First-principles data

[rVV10] rhombohedral GeSbSe3 (R-3), at the lattice parameters of SiSbSe3 (remark: without LO-TO splitting): highest-frequency Γ mode without LO–TO splitting = 294 cm⁻¹